DFT results

compound	space group	case	theory	remark	result
Mg3CdTe4	P-43m	P on Te's site, an ordered alloy	DD-RSH-CAM	spin-orbit coupling matters here, and is left out; this method missed its lab check	transition level above valence band (+1/-1) 0.83 eV; transition level below conduction band (+1/-1) 2.52 eV
a 5-atom Pd cluster on bare cubic TaN(100), distorted	-	-	GGA-PBEsol	a soft, vacancy-free slab, unlike the real crystal; the same calculation in r2SCAN+rVV10 missed its lab check; reactions weren't searched for, so a lower one may exist	energy of a form that breaks surface bonds, relative to the lowest intact form -0.19 eV
reaction SiH4* → SiH3* + H* on Si-terminated MnP-type RhSi(011) (axes b < a < c) precovered with 4.4 PF3 per nm²	-	A = 1.58 nm²	rev-vdW-DF2	this method missed its lab check on clean surfaces' barriers; any barrier to entering the layer is left out; no saddle was found on the path	energy of the proposed path's top relative to the gas-phase reactant -0.23 eV
adsorbate-free wurtzite-structure ZnO(10-10)	-	ordered monolayer of the thiol C6H6S (R-SH → RS* + H*, R = phenyl, H* on a surface anion), 2-molecule cell, 2.39 molecules/nm²	BEEF-vdW on rev-vdW-DF2 geometries	this kind of calculation missed its lab check; such changes were mostly too negative	change in work function on coating (the step in the vacuum level, with no band bending) -0.35 eV